DFT (PBEsol) run on ferroelectric LiNbO3 (R3c), started as Cc finished: energy relative to the R-3 structure = -25.74 meV/atom